First-principles data

DFT (PBE) gives ZrSi2O6 in C222 (biaxially strained by +3% in the (001) plane) a longest distance from O to its first shell of neighbours of 1.639 Å and a strain normal to the (001) plane of -3.937 %. DFT (PBEsol) gives Hf2TiWO8 in Pmmm (uniaxially strained by +1.6% along [100]) a longest distance from O to its first shell of neighbours of 2.084 Å and a mean transverse strain of -0.519 %. DFT (PBEsol) gives VNbO4 in Cmmm a longest distance from O to its first shell of neighbours of 2.004 Å. DFT (PBEsol) predicts that SnGeSi2O8 in Imm2 (biaxially strained by -2% in the (001) plane) has a longest distance from O to its first shell of neighbours of 2.017 Å and a strain normal to the (001) plane of 1.246 %. DFT (PBEsol) predicts that ordered Ge0.25Si0.75O2 in Pmmm (biaxially strained by +2.4% in the (001) plane) has a longest distance from O to its first shell of neighbours of 1.896 Å and a strain normal to the (001) plane of -0.670 %. DFT (PBEsol) gives andalusite (Al2SiO5) a longest distance from O to its first shell of neighbours of 1.837 Å. DFT (PBE) gives HfTiO4 in I-4m2 (+0.75% shear strain between [110] and [001]) a longest distance from O to its first shell of neighbours of 2.151 Å. r2SCAN meta-GGA gives LaYO3 in C2/m (biaxially strained by -2% in the (001) plane) a longest distance from O to its first shell of neighbours of 2.982 Å and a strain normal to the (001) plane of 1.045 %. DFT (PBE) predicts that TiIrO4 in Pmmm (uniaxially strained by +1% along [010]) has a longest distance from O to its first shell of neighbours of 2.016 Å and a mean transverse strain of -0.153 %. DFT (PBE) gives orthorhombic perovskite BaPbO3 a longest distance from O to its first shell of neighbours of 2.214 Å. DFT (PBE) gives beta-Li2TiO3 in C2/c (biaxially strained by +1% in the (100) plane) a longest distance from O to its first shell of neighbours of 2.267 Å and a strain normal to the (100) plane of -0.656 %. DFT (PBEsol) predicts that Sn2GeSiO8 in Cmm2 (uniaxially strained by -1.5% along [001]) has a longest distance from O to its first shell of neighbours of 2.045 Å and a mean transverse strain of 0.533 %. DFT (PBE) gives GeSi2O6 in C2 (+0.5% biaxial strain in the (100) plane) (remark: doubtful) a longest distance from O to its first shell of neighbours of 1.770 Å. DFT (PBE) gives BaPbZr2O6 in Pmm2 (uniaxially strained by -2.4% along [100]) a longest distance from O to its first shell of neighbours of 2.300 Å and a mean transverse strain of 0.779 %. DFT (PBEsol) gives SnSi2O6 in C2 (biaxially strained by -1.5% in the (001) plane) a longest distance from O to its first shell of neighbours of 1.648 Å and a strain normal to the (001) plane of 0.623 %. DFT (PBEsol) gives ferroelectric NaNO2 (uniaxially strained by +0.8% along [001]) a longest distance from O to its first shell of neighbours of 1.267 Å and a mean transverse strain of -0.152 %. DFT (PBE) gives Mg4Zn3O7 in Imm2 (+2% biaxial strain in the (010) plane) a longest distance from O to its first shell of neighbours of 2.232 Å and a strain normal to the (010) plane of -1.717 %. DFT (PBE) gives NaO in Immm (biaxially strained by -1.2% in the (010) plane) a longest distance from O to its first shell of neighbours of 1.541 Å and a strain normal to the (010) plane of 0.734 %. DFT (PBEsol) predicts that ZrWO5 in Pmn2_1 has a longest distance from O to its first shell of neighbours of 2.066 Å. DFT (PBE) gives ordered Ge0.5Si0.5O2 in Cmmm (uniaxially strained by -2% along [100]) a longest distance from O to its first shell of neighbours of 1.945 Å and a mean transverse strain of 0.255 %. DFT-LDA predicts that BaBiO2Cl in Cmcm (biaxially strained by +1% in the (001) plane) has a longest distance from O to its first shell of neighbours of 2.177 Å and a strain normal to the (001) plane of -0.428 %. DFT (PBEsol) predicts that TaNbO5 in P2_1/m (biaxially strained by -1.5% in the (001) plane) has a longest distance from O to its first shell of neighbours of 2.223 Å and a strain normal to the (001) plane of 1.247 %. DFT (PBE) predicts that W3MoO12 in Pmmm has a longest distance from O to its first shell of neighbours of 1.915 Å. DFT (PBE) predicts that ordered Sn0.5Si0.5O2 in Pmn2_1 (biaxially strained by -1% in the (001) plane) has a longest distance from O to its first shell of neighbours of 2.102 Å and a strain normal to the (001) plane of 1.076 %. DFT (PBEsol) gives MgZnO2 in Pmc21 (-1.6% uniaxial strain along [100]) a longest distance from O to its first shell of neighbours of 1.985 Å and a mean transverse strain of 0.581 %. DFT (PBEsol) gives PbZrO3 in Amm2 (biaxially strained by -0.5% in the (010) plane) a longest distance from O to its first shell of neighbours of 2.200 Å and a strain normal to the (010) plane of 0.401 %. DFT (PBE) gives Fe2WMoO8 in P2 (biaxially strained by +0.8% in the (010) plane) a longest distance from O to its first shell of neighbours of 2.159 Å and a strain normal to the (010) plane of -0.787 %. DFT (PBEsol) gives B-Nb2O5 in C2/c (+1.6% uniaxial strain along [010]) a longest distance from O to its first shell of neighbours of 2.200 Å and a mean transverse strain of -0.419 %. DFT (PBEsol) predicts that La3Y3TaNbO14 in P1 (biaxially strained by -1.6% in the (001) plane) has a longest distance from O to its first shell of neighbours of 2.436 Å and a strain normal to the (001) plane of 1.000 %. DFT (PBE) gives W2MoO9 in Cmmm (uniaxially strained by +3% along [001]) a longest distance from O to its first shell of neighbours of 1.972 Å and a mean transverse strain of -0.197 %. DFT (PBEsol) gives fergusonite YNbO4 (uniaxially strained by -1.6% along [100]) a longest distance from O to its first shell of neighbours of 1.940 Å and a mean transverse strain of 0.544 %. DFT (PBE) predicts that NbZr2O6 in Immm has a longest distance from O to its first shell of neighbours of 2.602 Å.